1. bare Ge(001) slab with the (2×1) reconstruction, band of the antisymmetric deformation of CH3 bonded to Si (2 modes per cell) at the reacting site after the step SiH3CH3(g) → SiH2CH3* + H* (at the two atoms of one dimer (bare Ge and bare Ge)), supercell cross-section 2.6 nm²: r2SCAN+rVV10 (remark: the product may have lower forms) ω_harm (intensity-weighted mean) 1438 1/cm, harmonic wavenumber after deuteration (H → D) 1038 1/cm
2. gaseous TaCl4(NC4H8), name: tetrachloro(pyrrolidino)tantalum: binary-encounter-Bethe (BEB) theory on G0W0 levels//ωB97X-D3(BJ) (remark: not checked against measurements) Maxwell-averaged electron ionisation rate coefficient ⟨σv⟩ at Te = 2 eV 6.4e-16 m³/s, Maxwell-averaged electron ionisation rate coefficient ⟨σv⟩ at Te = 3 eV 5.9e-15 m³/s, Maxwell-averaged electron ionisation rate coefficient ⟨σv⟩ at Te = 5 eV 4.1e-14 m³/s, Maxwell-averaged electron ionisation rate coefficient ⟨σv⟩ at Te = 10 eV 2.2e-13 m³/s
3. Sc2O3 in the amorphous state, one triplet O2 molecule, lowest-energy interstitial site of one cell, centre 2.09 Å from the nearest pristine host atom, shortest nonbonded contact O···O 2.22 Å: r2SCAN on r2SCAN+rVV10 geometries (remark: not checked against measurements; a learned potential made the glass; the search can miss sites where the gas takes an electron or reacts; the gas is partly an ion, which semilocal DFT favours; some of the gas's spin passes to the glass) E(host + dissolved gas) − E(host) − E(free gas) 1.71 eV
4. acac* + HCOOH* → Hacac* + HCOO* on Rh(100), Hacac: acetylacetone (enol), acac: acetylacetonate: optB88-vdW//rev-vdW-DF2 (remark: not checked against measurements) energy change of the surface reaction, each species adsorbed on its own -0.71 eV
5. •N≡Ga2Al dangling bond with an added H, near the interface of Si3N4 on polar-face Al0.25Ga0.75N, at a depth of 1.0 Å in Al0.25Ga0.75N, measured from interface 2 between its N face (000-1) and Si3N4: DFT-r2SCAN (remark: one site in one model; the defect moves or rebonds away from this site; a lower structure may be missing; not checked against measurements) Eb vs. free H atom (EF = Ev + Eg/2 in Al0.25Ga0.75N, > 0 if bound) 3.28 eV, hydrogen binding energy referenced to the isolated atom in the n-type limit (Fermi energy at the CBM of Al0.25Ga0.75N, positive if favorable) 1.83 eV
6. cubic Y2O3, F–F defect pair (F_O–F_O), charge +1, spin 1/2, about C1 symmetry, nucleus: Y with 5 O at 2.21 to 2.35 Å and 1 F at 2.49 Å, 4.07 Å from the atom with the most spin, mean of 2 alike: DD-PBE0 on HSE06 geometries (remark: this charge is never the stable one) local spin population from Voronoi analysis 0.131 electrons
7. bare (111) slab of bixbyite-phase In2O3, O atom (in HO2; bonded to H and O, and to In of the surface) of reacted H2O2 (split into HO2 (on In) and H (on O)), coverage = 0.56/nm2: r2SCAN ΔSCF on r2SCAN+rVV10 geometries (remark: other products may be lower) initial-state term of ΔEB(O 1s) relative to the substrate line 2.94 eV
8. clean Mo(110) surface, band of the skeletal bend at CH bonded to two C and three Mo (the 5th highest in wavenumber of 5 such; one mode per cell) at the reacting site after the step Pt(MeCp)Me3 → Pt(MeCp)Me2* + Me*, supercell cross-section 1.1 nm²: DFT-PBEsol (remark: not checked against measurements; other bonds also changed, which the equation doesn't show; the product may have lower forms) surface-normal component of the infrared intensity per cell 0.0 km/mol
9. inward O diffusion step at the NiSi(010) surface terminated by Ni and Si, lattice setting b < a < c, most weakly held atom of the O overlayer at 10.4 × 10¹⁴ atoms/cm² (6 per cell), the remaining atoms left on the surface, initial state the most stable site at depth ≤ 2.15 Å, final state the most stable site at depth 2.15–4.3 Å: RPBE on rescaled rev-vdW-DF2 geometries (remark: not checked against measurements; a whole plane shifted sideways, so it may depend on the slab's size; metastable, as a structure with another adatom moved lies lower) overall classical barrier height (ZPE excluded) 1.95 eV
10. Ga-Zn-O in the amorphous phase (Ga:Zn at. ratio 1:2), Zn atom (bonded to 5 O at 1.95 to 2.32 Å), undefected host, quenched structure no. 6: HSE06 on r2SCAN geometries (remark: such values missed their lab check; a learned potential made the glass) C_Q(⁶⁷Zn) -23.2 MHz
11. GaN (hexagonal, P63mc) with 2.78% Y occupancy on the Ga site (1.2×10²¹ cm⁻³), periodic dopants in charge state q = 0, undoped lattice parameters from r2SCAN, w/o SOC: LAK on r2SCAN geometries (remark: not checked against measurements) ΔEV on doping (host-core aligned) -0.044 eV, spectral weight retained by the valence band edge 98 %, atom-projected weight of Y at the valence band edge EV 1.1 %, dopant-induced CB edge shift (host-core reference) 0.045 eV, remaining spectral weight at the bottom of the conduction band 96 %, Y-projected weight of the conduction-band edge 1.1 %
12. gaseous Cr(CO)4(NCMe), name: (acetonitrile)tetracarbonylchromium: binary-encounter-Bethe (BEB) theory on G0W0 levels//ωB97X-D3(BJ) (remark: not checked against measurements) total EI cross section (8 eV) 0.392 Å², total EI cross section (10 eV) 1.20 Å², total EI cross section (12 eV) 1.91 Å², total EI cross section (15 eV) 3.25 Å², total EI cross section (20 eV) 7.72 Å², total EI cross section (30 eV) 15.0 Å²
13. W (Im-3m), ordered alloy formed by replacing 1 out of every 16 W atoms with V, neutral W15V supercell, space group Pm-3m, uniaxial tension along [100], transverse stresses relaxed: DFT-r2SCAN volume change at 15% tensile strain 5.2 %, volume change at 17.5% tensile strain 5.6 %, volume change at 18.8% tensile strain 5.8 %, volume change at 20% tensile strain 5.8 %
14. In-Zn-O in the amorphous phase (In:Zn at. ratio 5:1), In atom (bonded to 5 O; 3.71 Å from the defect) at an O vacancy (charge +2; the missing O was bonded to 3 In and 1 Zn; nearest metals Zn at 2.1 Å, In at 2.4 Å, In at 2.5 Å, In at 2.6 Å and In at 3.1 Å): LAK on r2SCAN geometries (remark: such values missed their lab check, which had only other elements; a learned potential made the glass) ¹¹⁵In quadrupolar coupling constant C_Q 202 MHz
15. reaction NH* + O* → OH* + N* on Si-terminated CoSi2(111) precovered with 9.9 N per nm², cell cross-section 1.12 nm^2: harmonic transition-state theory on rev-vdW-DF2 (remark: this method missed its lab check on clean surfaces' barriers; the surface itself rearranges; the layer rearranges into a higher form than its reference, and a lower one may exist; the program warned about an electronic state; may include a further rebuilding of the surface) base-10 logarithm of the per-site reverse rate constant in s⁻¹ at 300 °C and unit coverages 9.3
16. gas-phase dissociative ionization e⁻ + CoCp(NCMe) → Co(NCMe) + Cp⁺ + 2 e⁻, NCMe: acetonitrile: r2SCAN-D4//ωB97X-D3(BJ) (remark: not checked against measurements; a ground state's spin is unsure) reaction threshold energy from thermochemistry at 0 K 12.18 eV